Calculated properties

| formula | space group | case | functional | remark | result |
|---|---|---|---|---|---|
| AlN | - | substitutional antimony impurity at the nitrogen site, net spin 0 μB at charge +4 and 1 μB at charge +3, in a metastable form at charge +3 | HISS | one charge is never the lowest (negative U); the spin is unsure; a lower electronic state was found; an unsure charge correction; such values missed their lab check | full width at half maximum of the emission band at 0 K for electron capture at charge +4 0.53 eV |
| amorphous ternary oxide containing gallium and zinc in a mole ratio of 1 to 2 | - | O atom (bonded to 4 Zn; 3.33 Å from the defect) at an O vacancy with one H 3.9 Å away (charge -1; as H on metal; the missing O was bonded to 4 Zn; the metals nearest to the vacant site are Zn at 1.6 Å, Zn at 1.8 Å, Zn at 1.9 Å, Zn at 2.1 Å and Zn at 2.9 Å) | LAK on r²SCAN geometries | such values missed their lab check; a learned potential made the glass; it may ionize in a larger cell; metals trap two of the electrons, and in HSE06 such forms are almost never as stable as charge +1 | ¹⁷O C_Q 1.73 MHz |
| a single Ru adatom on one layer of pseudomorphic Ru on W(110) | - | - | RPBE | not checked against measurements; a lower route may have been missed; it may sink or react before it hops; probably depends on the cell's size; the clean slab's structure differs between functionals; the added element's arrangement is assumed | hopping barrier along the easiest diffusion direction 1.120 eV |
| m-HfO2 | - | defect pair of a substitutional calcium impurity at the hafnium site and a substitutional titanium impurity at the hafnium site, charge -1, spin 1/2, about C1 symmetry, nucleus: O with 1 Ti at 1.87 Å, 1 Hf at 2.12 Å and 1 Ca at 2.53 Å, 2.16 Å from the atom with the most spin | HSE06 | this charge is never the stable one | oxygen-17 hyperfine interaction tensor eigenvalue closest to zero 12.3 MHz; ¹⁷O principal hyperfine coupling constant (middle by magnitude) 14.3 MHz; largest-magnitude principal value of the ¹⁷O hyperfine tensor -180 MHz; core contribution to the ¹⁷O Fermi contact term 56.4 MHz |
| tetragonal SrTiO3 | I4/mcm | Tc on Ti's site, charge +3 | r2SCAN | such values missed their lab check, which had only other elements | Sr 3d core-electron binding energy shift ΔCEBE referenced to defect-free bulk (initial-state model, mean of 2 atoms at a distance of 3.4 Å from the defect centre) 0.04 eV; Sr 3d core-electron binding energy shift ΔCEBE referenced to defect-free bulk (initial-state model, mean of 6 atoms at a distance of 3.5 Å from the defect centre) 0.02 eV; initial-state chemical shift of the titanium 2p binding energy for one atom 4.0 Å from the centre of the defect, referenced to the perfect lattice -0.02 eV; initial-state chemical shift of the titanium 2p binding energy for one atom 5.5 Å from the centre of the defect, referenced to the perfect lattice 0.08 eV |
| Ge | Fd-3m | ordered alloy formed by replacing 1 out of every 16 Ge atoms with In, neutral Ge15In cell of symmetry F-43m, in tension along [111], other stresses relaxed | HSE06 on r²SCAN geometries | not checked against measurements; a rough estimate, from a coarse k-mesh; earlier instabilities weren't tested | ideal tensile strength estimated at the r2SCAN peak strain 13.3 GPa |
| zinc-blende GeSi | F-43m | interstitial N, ordered model, charge +1, no free-carrier scattering, 1e20 defects/cm³ | r²SCAN + T-matrix and Boltzmann transport | this method missed its lab check on dopants that give free carriers; rough, as its electronic state depends on the k-points; the real, disordered material conducts heat much less well | average phonon-defect scattering rate at 0.5 THz 0.061 ns⁻¹; average phonon-defect scattering rate at 1 THz 1.7 ns⁻¹; average phonon-defect scattering rate at 1.5 THz 72 ns⁻¹; average phonon-defect scattering rate at 2 THz 37 ns⁻¹; average phonon-defect scattering rate at 3 THz 64 ns⁻¹; average phonon-defect scattering rate at 4 THz 62 ns⁻¹ |
| Zn at the Σ9 (221)[1-10] symmetric tilt grain boundary in fcc Rh | - | substituting for Rh, 4.62 solute atoms per nm² | PBEsol + Landauer transport | the same calculation in r2SCAN missed its lab check on pure metals' clean boundaries; may not be converged | solute contribution to the specific grain boundary resistance 0.171 fΩ m²; RA 0.578 fΩ m²; R̄ 56.5 %; Landauer–Büttiker conductance per unit area 0.9768 ×10¹⁵ S/m² |
| amorphous ternary oxide containing indium and gallium in a mole ratio of 1 to 5 | - | O atom (bonded to 1 In and 2 Ga; 2.98 Å from the defect) at an O vacancy holding one H (charge +1; as H on metal; the missing O was bonded to 4 Ga; nearest metals Ga at 1.9 Å, Ga at 2.1 Å, Ga at 2.5 Å, Ga at 2.7 Å and Ga at 3.0 Å) | HSE06 on r²SCAN geometries | such values missed their lab check; a learned potential made the glass; the structure isn't a minimum in HSE06; includes a lasting rearrangement of the glass | ¹⁷O C_Q 6.92 MHz |
| transition state for the oxidative addition reaction IrH(PF3)3 + SiH2Cl2 → IrH(SiH2Cl)Cl(PF3)3 in the gas phase | - | singlet path | ωB97X-D3(BJ) | - | bond-breaking Si···Cl distance 2.24 Å; Mayer bond order of the breaking Si–Cl bond 0.81; forming Ir–Si bond length 2.61 Å; MBO(Ir···Si) for the bond being formed 0.49; forming Ir–Cl bond length 2.44 Å; MBO(Ir···Cl) for the bond being formed 0.41 |
| vacancy-compensated Ho-doped Pca2₁ Hf0.5Zr0.5O2, Ho on 12.5% of cation sites and vacancies on 3.12% of O sites | - | stress-free, one quasi-random Hf14Zr14Ho4O62 cell, single domain, axis 1 the long one and 3 along the polarization as counted from fluorite | r2SCAN | not checked against measurements; functionals disagree widely | 33 component of the piezoelectric stress tensor e -0.56 C/m2 |
| NTa | P-6m2 | Fe solute, rich limits set by the pure elements or spontaneous vacancies, ignoring other compounds | PBEsol on r²SCAN geometries | the same calculation in r2SCAN missed its lab check; may not be converged with the cell's size; this route is in doubt | Q (V_N mechanism, equilibrium, Ta-rich, from the most stable site) 7.40 eV; equilibrium activation energy Q for diffusion via N vacancies in the N-rich limit, measured from its lowest-energy site 15.40 eV |
| freestanding (101)-oriented Hf0.5Zr0.5O2 thin film 8 cation layers thick, cut from the ferroelectric orthorhombic Pca2_1 phase | - | polar axis c, Hf and Zr in alternate planes, with 3 × (O added as a peroxide) on each face per 37 Å² cell | r²SCAN+rVV10 | not checked against measurements; the k-mesh can miss a band edge | ionisation potential at the positive polar surface 5.46 eV; ionisation potential at the negatively polarised face 7.37 eV; E_ea (positively polarised face) 3.52 eV; electron affinity (EA) on the face with negative polarisation charge 5.43 eV; computed E_g (counting any surface states) 1.94 eV |
| amorphous ternary oxide containing indium and gallium in a mole ratio of 3 to 1 | - | O atom (bonded to 3 In at 2.09 to 2.23 Å), defect-free, quenched sample 5 | r²SCAN with semicore states | such values missed their lab check; a learned potential made the glass | ¹⁷O C_Q 1.77 MHz |
| the gas-phase abstraction B(CH3)3 + Br → B(CH2)(CH3)2 + HBr | - | - | PBE0-D3(BJ)//ωB97X-D3(BJ) | - | 298 K reaction enthalpy 32.0 kJ/mol |
| amorphous ternary oxide containing gallium and zinc in a mole ratio of 1 to 1 | - | Zn atom (bonded to 5 O at 1.91 to 2.28 Å), defect-free, quenched sample 4 | LAK on r²SCAN geometries | such values missed their lab check; a learned potential made the glass | nuclear quadrupole coupling constant C_Q of ⁶⁷Zn 35.3 MHz |
| AlI3 adsorbed on Al-terminated γ-TiAl(110) precovered with 17.5 Al per nm² | - | 1.37 nm² cell | rev-vdW-DF2 | - | net QTAIM charge on the adsorbate -1.02 e; change in surface work function after adsorption 0.33 eV; harmonic ν_max of the adsorbate 357 1/cm |
| step in which adsorbed HfNBr3 and adsorbed H react to give adsorbed HfNBr2 and adsorbed HBr on Hf/N-terminated HfN(100) | - | - | harmonic transition-state theory on r²SCAN+rVV10//rev-vdW-DF2 | the same calculation in rev-vdW-DF2 missed its lab check on barriers; freeing the products takes more than this barrier; a much lower path may exist; the path's real top is probably higher; only an estimate, as no saddle converged; a reactant or product has no intact minimum | 200 °C forward rate constant per site at unit coverages, log10(k/s⁻¹) -20.1; 300 °C forward rate constant per site at unit coverages, log10(k/s⁻¹) -14.3; 400 °C forward rate constant per site at unit coverages, log10(k/s⁻¹) -10.2 |
| Mo | Im-3m | adsorbed atomic Si on the (110) surface, unreconstructed, with the step along [1-11], on the vicinal (5 4 -1) surface with terraces 11.5 Å wide, one Si per 8.1 Å of step, with Si in the terrace's middle, bonded to 4 Mo of the terrace | PBEsol | converged only to about 0.04 eV | work function minus that of the bare surface 0.05 eV |
| rutile TiO2 | P42/mnm | Fe on Ti's site, net spin 3 μB at charge +1 and 4 μB at charge 0 | DD-r²SCAN | one charge is never the lowest (negative U); the spin is unsure; depends on the cell's size | mass-weighted structural difference ΔQ = (Σ m_i ΔR_i²)^½ between charge states +1 and 0 3.31 amu^½ Å; maximum atomic displacement between charge states +1 and 0 0.18 Å |
| solid Fe(C9H11O)(C5H5) (C9H11O has SMILES CCCC([O-])=C1C=CC=C1) | - | molecular crystal, space group P212121, 4 formula units per primitive cell | r²SCAN+rVV10//rev-vdW-DF2 | the same calculation in rev-vdW-DF2 missed its lab check on differences between like compounds | static-lattice sublimation energy 120.3 kJ/mol; solid-to-gas enthalpy change at 298 K 115.1 kJ/mol |
| the gas-phase insertion Ta(CH3)3Cl2 + SiCl2 → Ta(SiCl3)(CH3)3Cl | - | - | ωB97X-D3(BJ) | - | internuclear separation of the reacting Ta–Cl bond in the first reactant 2.33 Å; Mayer bond order (MBO) of the reactive Ta–Cl bond in the first reactant 1.11; Hirshfeld charge q_Ta in reactant 1 0.68 e |
| amorphous indium gallium zinc oxide with an atomic ratio of In:Ga:Zn = 3:1:1 | - | Ga atom (neighbours O at 1.80, 1.82, 1.82 and 1.92 Å; nearest metal In at 2.95 Å), defect-free, quenched sample 7 | HSE06 ΔSCF on r²SCAN geometries | not checked against measurements; a learned potential made the glass | Ga 2p binding energy relative to the average for gallium in the defect-free film 0.22 eV |
| *CH3CH2I → *CH3CHI + *H on Ru(0001) predosed with oxygen to 9.8 atoms nm⁻² | - | 1.02 nm² cell | harmonic transition-state theory on optB88-vdW//rev-vdW-DF2 | the same calculation in rev-vdW-DF2 missed its lab check on clean surfaces' barriers; the layer rearranges into a higher form than its reference, and a lower one may exist | log10(k_f/s⁻¹) at 200 °C -2.1; log10(k_f/s⁻¹) at 300 °C 0.4; log10(k_f/s⁻¹) at 400 °C 2.1; log10 of the site-normalized backward rate constant in s⁻¹ at unit coverages, 300 °C 6.6 |